First-principles data

We ran DD-r2SCAN on the B–Ni complex (B_Si–Ni_i) in Si (minimum-energy configuration at every charge state) and found that its lowest principal value of the force dipole tensor at defect charge q = 0 (positive when it dilates the crystal) is -9.9 eV, its middle principal value of the elastic dipole tensor Pij at q = 0 (positive = expands the crystal) is -7.6 eV and its P1 in the 0 charge state (elastic dipole principal values ordered P1 ≥ P2 ≥ P3, positive for dilatation of the crystal) is -6.1 eV.